Simulation summary

- reaction MoO2Cl2(g) + 5/3 BH3(g) → Mo(s) + 2/3 BCl3(g) + BH2OH(g) + H2O(g): CCSD(T) with measured sublimation enthalpies ΔH_rxn(298 K) -3.57 eV
- the reaction W(CO)6(g) + 6 NH3(g) → W(s) + 6 HCN(g) + 6 H2O(g): CCSD(T) with measured sublimation enthalpies ΔH_rxn(298 K) 5.63 eV
- reaction Ir(C2H4)2Cp(g) + 9/8 NH3(g) → Ir(s) + 7/8 CpH(g) + 7/4 C2H4(g) + 9/8 HCN(g) + 3/2 H2(g): CCSD(T) with measured sublimation enthalpies ΔH_rxn(298 K) 2.04 eV
- the reaction Ni(EtCp)2(g) → Ni(s) + 2 cyclo[C(CHCH3)CHCHCHCH](g) + H2(g): ωB97M(2) with measured sublimation enthalpies (remark: the same calculation in ωB97M-V missed its lab check) ΔH_rxn(298 K) 2.49 eV
- reaction Ni(EtCp)2(g) + 1/2 Si2Cl6(g) + 1/2 H2(g) → NiSi(s) + 2 cyclo[C(CHCH3)CHCHCHCH](g) + 3 HCl(g): ωB97M(2) with measured sublimation enthalpies and rev-vdW-DF2's formation energy of the solid (remark: the same calculation in ωB97M-V missed its lab check) ΔH_rxn(298 K) 3.57 eV
- reaction Co(Me-amd)2(g) + 2 SiH3CH3(g) → CoSi2(s) + 2 CH3CHNCH3(g) + C2H4(g) + 2 HCN(g) + 5 H2(g), Me-amd: N,N'-dimethylacetamidinate: ωB97M(2) with measured sublimation enthalpies and rev-vdW-DF2's formation energy of the solid (remark: the same calculation in ωB97M-V missed its lab check) ΔH_rxn(298 K) 2.11 eV
- reaction Pt(acac)2(g) + 6 HCOOH(g) → Pt(s) + 16 CO(g) + 13 H2(g), acac: acetylacetonate: CCSD(T) with measured sublimation enthalpies ΔH_rxn(298 K) 11.02 eV
- reaction ScCp2Cl(g) + SiCl4(g) + 5/2 H2(g) → ScSi(s) + 5 C2H2(g) + 5 HCl(g): CCSD(T) with measured sublimation enthalpies and rev-vdW-DF2's formation energy of the solid ΔH_rxn(298 K) 14.89 eV
- reaction 1/3 [CuI]3(g) + 1/4 SiH4(g) → Cu(s) + 1/4 SiI4(g) + 1/2 H2(g): ωB97M(2) with measured sublimation enthalpies (remark: the same calculation in ωB97M-V missed its lab check) ΔH_rxn(298 K) -0.11 eV
- reaction Ti(N(CH3)2)3Cp(g) + 1/3 Si3H8(g) → TiSi(s) + 3 CH3NCH2(g) + 5/2 C2H4(g) + 1/3 H2(g): ωB97M(2) with measured sublimation enthalpies and rev-vdW-DF2's formation energy of the solid (remark: the same calculation in ωB97M-V missed its lab check) ΔH_rxn(298 K) 3.53 eV
- reaction Al(C2H5)3(g) + NiCp(NO)(g) → NiAl(s) + 5 C2H4(g) + CO(g) + 1/2 N2(g): ωB97M(2) with measured sublimation enthalpies and rev-vdW-DF2's formation energy of the solid (remark: the same calculation in ωB97M-V missed its lab check) ΔH_rxn(298 K) 0.10 eV
- the reaction Rh(C2H4)2Cp(g) + 5/2 N2H4(g) → Rh(s) + 2 C2H4(g) + 5 HCN(g) + 5 H2(g): ωB97M-V with measured sublimation enthalpies (remark: this method missed its lab check) ΔH_rxn(298 K) 3.40 eV